{"compound": "SmBi2O4Cl", "space_group": "P4/mmm, tetragonal", "method": "r2SCAN", "distance to the next valence band [eV]": 0.42}
{"compound": "MnS2", "space_group": "P2_1/c, monoclinic", "method": "r2SCAN", "distance to the next valence band [eV]": 0.00}
{"compound": "Rb3TbY2Te6", "space_group": "C2/m, monoclinic", "method": "r2SCAN+rVV10", "distance to the next valence band [eV]": 0.00}
{"compound": "La9In5S21", "space_group": "R3, rhombohedral", "method": "r2SCAN", "distance to the next valence band [eV]": 0.02}
{"compound": "Ba2OSe", "space_group": "I-42d, tetragonal", "method": "r2SCAN+rVV10", "distance to the next valence band [eV]": 0.00}
{"compound": "K4Mg3F10", "space_group": "I4/mmm, tetragonal", "method": "r2SCAN", "distance to the next valence band [eV]": 0.00}
{"compound": "C12H8Cl2N2O4S", "space_group": "P-1, triclinic", "method": "r2SCAN+rVV10", "distance to the next valence band [eV]": 0.09}
{"compound": "Li5RhO4", "space_group": "P2/m", "method": "r2SCAN", "distance to the next valence band [eV]": 0.36}